Simulation summary

tetragonal Rh2ThSi2 (space group I4/mmm, No. 139) by r2SCAN (remark: without LO-TO splitting) → highest Γ-point phonon frequency 398 1/cm